DFT results

Q: What does r2SCAN give for SrNi2F6 (P-31m, No. 162)?
A: The ΔE_f is -2.90 eV/atom.

Task: estimate the HSE06+D3 result for AgCuInGaTe4 (I-4, No. 82).
Answer: ΔE_f -0.32 eV/atom

Task: estimate the r2SCAN result for CaSe2 (P4/nmm, No. 129).
Answer: ΔE_f -1.30 eV/atom

Task: estimate the r2SCAN+rVV10 result for Y3Cu2In3 (P-62m, No. 189).
Answer: ΔE_f -0.49 eV/atom

Task: estimate the PBEsol result for Mn2InCr3Se8 (R-3m, No. 166).
Answer: ΔE_f -0.41 eV/atom

Q: What does r2SCAN give for Zr2Hg (I4/mmm, No. 139)?
A: The ΔE_f is -0.20 eV/atom.

Q: What does r2SCAN give for Y2HgO4 (C2/m, No. 12)?
A: The ΔE_f is -2.90 eV/atom.

Q: What does r2SCAN give for Sr4Ir2O9 (P-3m1)?
A: The ΔE_f is -2.08 eV/atom.

Task: estimate the r2SCAN result for BaAlGe (P-6m2).
Answer: ΔE_f -0.57 eV/atom

Task: estimate the r2SCAN+U result for SrCu(PO4)F (P212121, No. 19).
Answer: ΔE_f -2.65 eV/atom

Q: What does r2SCAN give for Ti3InH (Pm-3m, No. 221)?
A: The ΔE_f is -0.34 eV/atom.

Task: estimate the r2SCAN result for Sc7Ni2S2 (Imm2, No. 44).
Answer: ΔE_f -0.96 eV/atom

Task: estimate the r2SCAN result for B2 FeRh (Pm-3m, No. 221).
Answer: ΔE_f -0.23 eV/atom

Q: What does r2SCAN+rVV10 give for HgZrS2 (R-3m, No. 166)?
A: The ΔE_f is -1.31 eV/atom.

Q: What does r2SCAN give for Dy3GaO6 (Cmc21, No. 36)?
A: The ΔE_f is -3.49 eV/atom.

Q: What does HSE06 give for AgCdAlTe3 (C222, No. 21)?
A: The ΔE_f is -0.52 eV/atom.